At the r2SCAN meta-GGA level, AlVO4 (I41/amd) shows a photon energy at which the absorption coefficient reaches 10 μm⁻¹ of 3.453 eV, a R at 589 nm of 16.37 %, a refractive index at a wavelength of 589 nm of 2.359, an optical extinction coefficient at a wavelength of 589 nm of 0.000, a refractive index at a wavelength of 193 nm of 1.558 and an optical extinction coefficient at a wavelength of 193 nm of 0.861.

According to revTPSS, orthorhombic NbV2Pb6 (C222) has a net spin moment of 0.45 Bohr magnetons per atom.

At the MS2 level, Mg2SiO4 (P-3m1) (-2.4% biaxial strain in the (0001) plane, other dimensions held) shows a hole effective mass (harmonic mean over directions) of 3.372 m_e, an energy difference ΔE with respect to the unstrained lattice of 11.27 meV per atom and an avg. in-plane stress (+ = tension) of -7.414 GPa.

According to RPA@r2SCAN, rhombohedral SrNiPdSi (R3m) has a formation energy from the elements of -0.54 eV atom⁻¹.